{"formula": "O vacancy in the vicinity of the a-In3GaZn2O8/a-Al2O3 interface", "case": "6.7 Å into the a-In3GaZn2O8 from interface 2", "xc": "HSE06", "remark": "one site in one model; shallow levels aren't counted; the defect moves or rebonds away from this site; a lower structure may be missing", "stable charge state q for any EF in the a-In3GaZn2O8 gap [e]": 2}